Simulation summary

amorphous SiO2 surface bearing 4.1 OH groups per nm², reaction O-H* + HfCl4 → O-HfCl3* + HCl at a full inhibitor layer of butyl(dimethylamino)dimethylsilane (bound by SiMe2(nBu)(NMe2) + H* → SiC6H15* + C2H7N; 2.1 per nm²), supercell area 1.45 nm², p_gas = 10 Pa by transition-state theory on rev-vdW-DF2//r²SCAN+rVV10 (remark: not checked against measurements; an unconfirmed saddle; one patch of a glass that a learned potential made; the slab has a lower form; with estimated vibrations) => E_a(from adsorbed state, 250 °C) in the Arrhenius rate law 0.82 eV, log10 of the surface reaction rate constant relative to the adsorbed state, k in s⁻¹, T = 250 °C 5.2, base-10 logarithm of the reverse rate coefficient in s⁻¹ at 250 °C 12.0, log10 of the reaction probability per impingement at T = 250 °C -6.1